Calculated properties

With DFT (PBEsol), we obtain for RuMnTa2 in P4/mmm, tetragonal a mean atomic volume of 14.7 Å^3/atom.